Q: What does GFN1-xTB (tight binding) give for orthorhombic WSi3C4 in Amm2 (-4.5% biaxial strain in the (001) plane)?
A: The lowest zone-center optical phonon frequency (negative if imaginary) is 122.9 cm-1.